Calculated properties

Q: What does r2SCAN+U give for Ac$_4$MgCr$_3$O$_{12}$ (P-1)?
A: The average volume per atom is 12.3 Å³/atom.

Q: What does r2SCAN+U give for perovskite KUO$_3$?
A: The m$_e$* (DOS) is 4.6 m₀, the effective conduction band density of states (300 K) is 2.5e+20 cm^-3, the gap to the next-higher conduction band in the same spin channel is 0.00 eV and the energy separation to the next valence band of the same spin is 0.96 eV.

Q: What does r2SCAN+U give for K2NaPuF6 (P21/c)?
A: The net magnetization is 0.50 μB per atom.

Q: What does r2SCAN+U+rVV10 give for Fe$_2$PdCl$_6$ (C2/c)?
A: The calculated direct band gap is 1.29 eV.

Q: What does r²SCAN give for AcTcPO (P4/nmm)?
A: The reflectance at 450 nm is 27 %, the reflectance at 550 nm is 25 %, the reflectance at 633 nm is 33 % and the reflectance at 650 nm is 36 %.

Q: What does r2SCAN+rVV10 give for Tl$_3$Ac$_2$PuS$_6$ (C2/m)?
A: The ⟨q$_{Bader}$⟩(Tl) is 0.59 e, the ⟨q$_{Bader}$⟩(Ac) is 2.05 e, the ⟨q$_{Bader}$⟩(Pu) is 1.82 e and the ⟨q$_{Bader}$⟩(S) is -1.28 e.

Q: What does r²SCAN give for V$_2$Ni$_9$Pd (P4/mmm)?
A: The bulk modulus is 224 GPa.

Q: What does HSE06 give for InCrUO$_6$ (P-31c)?
A: The largest sphere-integrated Cr moment magnitude is 2.45 μ_B.

Task: estimate the r²SCAN result for V$_2$Fe$_3$Ru$_3$ (R3m).
Answer: net magnetization 1.09 T and spin polarization at E$_F$ -28 %

Task: estimate the r²SCAN result for LiMnH$_3$ (Pmmn).
Answer: real part of the dielectric function at 633 nm 3.2 and imaginary part of the dielectric function at 633 nm 6.2

Task: estimate the HSE06 result for CaMnZr2N4 (Cmcm).
Answer: calculated direct band gap 0.67 eV

Q: What does HSE06 give for WICl$_3$ (C2/c)?
A: The largest sphere-integrated W moment magnitude is 1.16 μ_B.

Task: estimate the r²SCAN result for WMoIrPt (Pmmm).
Answer: bulk modulus 329 GPa

Task: estimate the r²SCAN result for AgAu$_3$Ga$_2$ (C2/c).
Answer: silver 4d occupation number per atom 9.9, centre of gravity of the occupied Ag 4d states with respect to the Fermi energy -4.64 eV, gold 5d occupation number per atom 9.6, centre of gravity of the occupied Au 5d states with respect to the Fermi energy -4.93 eV, gallium 4s occupation number per atom 1.3 and centre of gravity of the occupied Ga 4s states with respect to the Fermi energy -6.67 eV

Q: What does HSE06 give for CsZnBe3F9 (P-6c2)?
A: The calculated direct band gap is 8.92 eV and the calculated band-gap energy (incl. SOC) is 8.91 eV.

Task: estimate the r²SCAN result for Er$_5$(BO$_3$)$_2$F$_9$ (C2/c).
Answer: C$_{46}$ -12.6 GPa